Computed values

Within SevenNet-l3i5 (machine-learned potential), Ti at the Nb position (Ti_{Nb}) in Hf2NbSb (P4/mmm) (on 1 of 8 sublattice sites) is found to have a substitutional energy of -0.2 eV.
Ru at the Sn position (Ru_{Sn}) in kesterite Cu2ZnSnSe4 (I-4) (on 1 of 4 sublattice sites) was studied in DFT-HSE06 (remark: doubtful: it includes the strain energy of another functional's geometry), where its substitutional energy equals 1.7 eV.